According to LDA, selenium-site arsenic (site 4 of 4) in NbWMo₂Se₈ (P6̄m2) (1 out of 24) has a density of states within about 0.4 eV of the Fermi level of 0.352 states/eV per atom.
According to PBEsol, Au (Im-3m) has a density of states within about 0.4 eV of the Fermi level of 0.277 states/eV per atom, an elastic constant C11 of 162.7 GPa, an elastic constant C12 of 173.2 GPa and an elastic constant C44 of 71.85 GPa.
At the TPSS level, a neutral S-on-Se antisite (site 1 of 4) in NbW3S4Se4 (Pm) (24-atom cell) (remark: doubtful) shows a density of states within about 0.4 eV of the Fermi level of 0.248 states/eV per atom.
According to AM05, aluminum-site silicon in Ta₃W₃Al₂ (R32) (with 25% silicon) (remark: doubtful) has a density of states within about 0.4 eV of the Fermi level of 0.603 states/eV per atom.
According to r2SCAN+D4, a neutral Sb vacancy in Au5Sb (R32) (24-atom cell) has a density of states within about 0.4 eV of the Fermi level of 0.307 states/eV per atom.
At the LDA level, RuPt (R3̄m) (biaxially strained by +1% in the (0001) plane ({111} in cubic notation)) shows a density of states within about 0.4 eV of the Fermi level of 1.295 states/eV per atom.
According to r²SCAN, AgSbTeSe (I4̄m2) has a density of states within about 0.4 eV of the Fermi level of 0.367 states/eV per atom.
At the PBEsol level, a sheet of GeIn2Te4 shows a density of states within about 0.4 eV of the Fermi level of 0.273 states/eV per atom.
According to PBE, a neutral Ru-on-Al antisite in B2 RuAl (Pm-3m) (32-atom cell) has a density of states within about 0.4 eV of the Fermi level of 0.840 states/eV per atom.
According to optB88-vdW, the neutral aluminum vacancy (site 3 of 3) in IrCoCu₂Al₄ (Cmm2) (supercell of 32 atoms) has a density of states within about 0.4 eV of the Fermi level of 0.261 states/eV per atom.
At the PBEsol+D3(BJ) level, the neutral indium vacancy in ordered In₀.₅Ga₀.₅Te (R3̄m) (supercell of 28 atoms) shows a density of states within about 0.4 eV of the Fermi level of 0.357 states/eV per atom.
At the RPBE level, a neutral germanium interstitial in ordered Ge₀.₁₂₅Sn₀.₈₇₅ (P4̄3m) (supercell of 32 atoms) shows a density of states within about 0.4 eV of the Fermi level of 0.235 states/eV per atom.
According to PBEsol, a neutral titanium-on-chromium antisite defect in TiCrC₂ (R3̄m) (supercell of 28 atoms) has a density of states within about 0.4 eV of the Fermi level of 0.506 states/eV per atom.
According to PBEsol, orthorhombic NiGe (Pnma) has a density of states within about 0.4 eV of the Fermi level of 0.311 states/eV per atom.
At the PBEsol level, a neutral arsenic interstitial in MgCuAs (P4/nmm) (supercell of 24 atoms) shows a density of states within about 0.4 eV of the Fermi level of 0.136 states/eV per atom.
At the SCAN level, FeN (I-4m2) (under +2.4% of biaxial strain in the (001) plane) shows a density of states within about 0.4 eV of the Fermi level of 0.536 states/eV per atom.
At the r²SCAN level, platinum on a lattice site in hcp Os (1 out of 36) shows a density of states within about 0.4 eV of the Fermi level of 0.562 states/eV per atom.
According to PBEsol, SnPbSi3Ge5 (Cm) has a density of states within about 0.4 eV of the Fermi level of 0.102 states/eV per atom.
According to PBE, TaTiGe₂Si₂ (F222) has a density of states within about 0.4 eV of the Fermi level of 0.296 states/eV per atom.
At the PBEsol level, a neutral Al-on-Ti antisite (6-fold site) in TiNb2AlC2 (P3m1) (48-atom cell) shows a density of states within about 0.4 eV of the Fermi level of 0.348 states/eV per atom.
At the PBEsol level, a neutral Sn-on-Cd antisite in CdSn2Te3 (P-3m1) (24-atom cell) (remark: doubtful) shows a density of states within about 0.4 eV of the Fermi level of 0.179 states/eV per atom.
At the r2SCAN+SOC level, W2CTa (R-3m) shows a density of states within about 0.4 eV of the Fermi level of 0.517 states/eV per atom.
At the rev-vdW-DF2 level, the neutral vanadium vacancy in MoVTe₄ (P6̄m2) (supercell of 24 atoms) shows a density of states within about 0.4 eV of the Fermi level of 0.441 states/eV per atom, a net spin moment of the cell of 0.002 μB and a largest spin moment on one atom of 0.001 μB.
According to LDA, the neutral aluminum vacancy in MoAl₁₂ (Im3̄) (supercell of 26 atoms) has a density of states within about 0.4 eV of the Fermi level of 0.422 states/eV per atom.